According to PBEsol, TiMnGaC (titanium manganese gallium carbide) (space group P-6m2) has an a-axis lattice constant of 2.948 Å, a c of 12.57 Å, a theoretical density of 6.476 g/cm³ and an average distance from each atom to its closest neighbor of 2.159 Å.